Computed values

| crystal | system | method | remark | C_Q(¹⁷O) [MHz] |
|---|---|---|---|---|
| InGaZnO<sub>4</sub> (amorphous, low density, 5.53 g/cm³) | O atom (bonded to 1 In, 1 Ga and 1 Zn; 2.82 Å from the defect) at an O vacancy holding two H (charge 0; as two H on metals; the missing O was bonded to 1 In and 2 Ga; nearest metals Ga at 1.6 Å, In at 2.2 Å, Ga at 2.5 Å, Zn at 2.9 Å and Ga at 3.6 Å) | HSE06 on r2SCAN geometries | such values missed their lab check; a learned potential made the glass | -4.59 |